1. MgPt4CuAl2 (space group R-3m): DFT-r2SCAN CIELAB lightness L* 76, a* coordinate in CIELAB color space 4, b* coordinate in CIELAB colour space 4, C* 5
2. CoFe4 (space group R-3m): DFT-r2SCAN net spin moment 2.48 μB per atom
3. Mo4O11 (space group Pc): DFT-HSE06 calculated direct gap E_g^dir 0.70 eV
4. Br12CZr6 (space group R-3): r²SCAN+rVV10 shifted to the HSE06 gap RI (long-wavelength limit) 2.94, ion-clamped dielectric constant 8.62, index of refraction at 589 nm 2.54, long-wavelength birefringence 0.015, birefringence value (Δn) at λ = 589 nm 0.313, direct absorption edge (α = 1 μm⁻¹) 0.93 eV